Li3MnC in P3m1 was studied in r²SCAN, where its energy of formation equals 0.07 eV/atom.
Within r²SCAN+U, Rb2MnI4 in P21/m (remark: the magnetic order is undecided) is found to have a largest atomic moment of 4.51 μB, a magnetisation of 0.00 T and a lead of parallel spins over the best other order of 0.0 meV per magnetic atom.
Na2GeO3 in Cmc2_1 was studied in r²SCANh, where its theoretical band gap equals 4.71 eV.
francium cobalt oxide (Fr2CoO3) in Cmcm was studied in r²SCAN+U, where its net moment equals 0.00 μB/atom.